DFT results

compound  space group  functional  remark  B0 [GPa]
AuTiZr  I4mm  EAM (force field)  doubtful: it relaxed to a cell whose proportions differ from the given one's by over 8%  115
Be₂LiNaSb₂  P3̄m1  GGA-PBEsol  -  38
Mg₂NaRbSb₂  P4mm  GGA-PBEsol  -  19
RbCl₂F  P4/mmm  PET-MAD-S 1.6 (machine-learned potential)  -  22
AuZn2Ga  P4/mmm  HISS  -  93
ScCo3C  Pm-3m  GGA-PBEsol  -  235
AuYSr₂O₆  Fm3̄m  optPBE-vdW  -  132
Hf₂ScB₆  P6/mmm  r2SCAN meta-GGA  -  240
Ge₄PbC₃  P3m1  MACE-MPA-0 (machine-learned potential)  -  63
CuIrMg₄Ge₂  P6̄m2  GGA-PBEsol  -  87
GaLiPdBa  R3m  PET-OMat-S (machine-learned potential)  -  36
InIrFeZr  F4̄3m  HSE06 hybrid DFT  -  192